Computed values

When a Zr atom (in C4H12N2Zr; bonded to 2 N, and to 3 O of the surface) of the adsorbed product of the step O-H* + O-Zr(NMe2)3* → (O)2Zr(NMe2)2* + HNMe2 (earlier: Zr(NMe2)4 binds at O-H and loses NMe2 as HNMe2) on hydroxylated h-La2O3(0001) with 10.0 OH nm⁻² (coverage 0.83 per nm²) is calculated with r²SCAN ΔSCF on r²SCAN+rVV10 geometries (remark: not checked against measurements; one of several forms of this termination; the surface is metastable, as it has a lower form; the product may have lower forms; less sure for a transition metal in a compound), the initial-state part of the Zr 3d5/2 shift (relative to Zr bonded to 4 N in gaseous Zr(NMe2)4) is -0.87 eV.